First-principles data

| Crystal | Space group | Case | Method | Remark | Result |
|---|---|---|---|---|---|
| Al6Co5Ir | Cmmm, No. 65 | (010) surface, 18.2 Å thin film | HISS | doubtful: it includes the strain energy of another functional's geometry | surface energy 2.61 J/m² |
| ordered Sn0.2Ge0.6Si0.2 | R3m, No. 160 | gallium substitutional on tin (site 1 of 2), substitution level 1/6 | OFR2 | - | density of electronic states g(E) within roughly 0.4 eV on either side of the Fermi level 0.101 states/eV per atom |